Formula; Symmetry; System; Method; Remark; Result; experiment
CaC2; I4/mmm; at 5 GPa; SCAN; doubtful; harmonic mean of the directional hole effective masses 2.080 m_e; -
MgCN2; R-3m; -; PBE; -; harmonic mean of the directional hole effective masses 1.229 m_e; -
YGaN2; No. 115; +1.5% (110) biaxial strain; PBEsol; -; "harmonic mean of the directional hole effective masses 1.376 m_e; G_VRH 32.04 GPa; VRH-averaged elastic modulus E 88.98 GPa; elastic strain energy 2.097 meV per atom; average in-plane stress (tensile positive) 1.522 GPa"; -
rock-salt lithium fluoride; -; -; GLLB-SC; -; harmonic mean of the directional hole effective masses 1.053 m_e; -
CuAu-ordered Ga2AsP; -; -; LDA; -; "harmonic mean of the directional hole effective masses 0.141 m_e; enthalpy of mixing ΔH_mix from the F-43m end members GaAs and GaP 6.653 meV per atom"; -
B3 aluminum arsenide; -; +2% (111) biaxial strain; PBEsol; -; "harmonic mean of the directional hole effective masses 0.218 m_e; elastic strain energy 8.614 meV per atom; average in-plane stress (tensile positive) 2.969 GPa"; -
ScAgO2; No. 194; -; AM05; -; harmonic mean of the directional hole effective masses 1.713 m_e; -
cubic lithium sulfide; -; -2.4% (111) biaxial strain; GLLB-SC; -; harmonic mean of the directional hole effective masses 0.805 m_e; -
AlBN2; No. 160; -; MS2; -; harmonic mean of the directional hole effective masses 0.808 m_e; -
2H-aluminum nitride; -; +1% (0001) biaxial strain; PBE; -; "harmonic mean of the directional hole effective masses 0.647 m_e; elastic strain energy 2.829 meV per atom; average in-plane stress (tensile positive) 4.311 GPa"; -
double perovskite Ba2MgWO6; Fm-3m; -; PBEsol; doubtful; harmonic mean of the directional hole effective masses 1.643 m_e; -
delafossite ScCuO2; No. 166; +1% (10-10) biaxial strain; PBEsol; doubtful; harmonic mean of the directional hole effective masses 0.908 m_e; -
GeSi3; No. 156; (0001) plane strained biaxially by +1.6%, remaining dimensions unchanged; WC; -; harmonic mean of the directional hole effective masses 0.182 m_e; -
magnesium tin nitride; No. 166; -; rev-vdW-DF2; doubtful; harmonic mean of the directional hole effective masses 0.961 m_e; -
chalcopyrite copper aluminum ditelluride; -; -; PBEsol; -; "harmonic mean of the directional hole effective masses 0.246 m_e; G_VRH 25.36 GPa; VRH-averaged elastic modulus E 66.37 GPa; elastic modulus C11 79.70 GPa; elastic modulus C12 46.18 GPa"; -
SrSn3Te4; No. 221; -; r2SCAN; -; harmonic mean of the directional hole effective masses 0.050 m_e; -
K2NiF4-type barium orthostannate; -; -; optB88-vdW; doubtful; harmonic mean of the directional hole effective masses 1.383 m_e; -
GaB2N2P; No. 156; same cell size and shape as AlB2N2P; PBEsol; -; harmonic mean of the directional hole effective masses 0.372 m_e; -
zinc-blende indium phosphide; -; pressure: 1.5 GPa; LDA; -; harmonic mean of the directional hole effective masses 0.124 m_e; InP (F-43m) at ambient pressure: hole mass = 0.4 m_e (averaged)
wurtzite boron phosphide; -; -; PBE; -; harmonic mean of the directional hole effective masses 0.365 m_e; -
löllingite-type ruthenium diarsenide; -; -; rSCAN; -; harmonic mean of the directional hole effective masses 0.288 m_e; -
Ba3Al3SiGe2H3; R3; -; PBEsol; -; "harmonic mean of the directional hole effective masses 0.664 m_e; G_VRH 40.54 GPa; VRH-averaged elastic modulus E 96.43 GPa; maximum zone-centre vibrational frequency of the computational cell 1244 cm^-1; enthalpy of mixing ΔH_mix from the P3m1 end members BaAlGeH and BaAlSiH -0.055 meV per atom; Poisson's ratio (Hill) 0.189"; -
NaLi2Sb; No. 225; -; r2SCAN; -; harmonic mean of the directional hole effective masses 0.275 m_e; -
zinc-blende ZnS; -; -0.8% (001) biaxial strain; rev-vdW-DF2; -; "harmonic mean of the directional hole effective masses 0.356 m_e; elastic strain energy 0.734 meV per atom; average in-plane stress (tensile positive) -0.706 GPa"; unstrained ZnS (zincblende, F-43m): hole mass = 0.59 m_e (300 K)
Li2ZrN2; P-3m1; -; PBE; -; harmonic mean of the directional hole effective masses 0.502 m_e; -
Mg4H5F3; Imm2; -; GLLB-SC; -; harmonic mean of the directional hole effective masses 1.638 m_e; -
alpha-potassium hydrogen difluoride; -; -; PBEsol; doubtful; harmonic mean of the directional hole effective masses 4.576 m_e; -
BaCdF4; No. 123; -; PBEsol; doubtful; harmonic mean of the directional hole effective masses 1.908 m_e; -
CsK3F4; No. 221; -; PBEsol; doubtful; harmonic mean of the directional hole effective masses 1.300 m_e; -
KNa2CuO2; No. 107; pressure: 4 GPa; r2SCAN; doubtful; harmonic mean of the directional hole effective masses 2.435 m_e; -
potassium tetrabromoplatinate(II); No. 123; (001) plane strained biaxially by +2%, remaining dimensions unchanged; r2SCAN; doubtful; harmonic mean of the directional hole effective masses 3.969 m_e; -
NaMgAs; No. 129; -; LDA; -; harmonic mean of the directional hole effective masses 0.257 m_e; -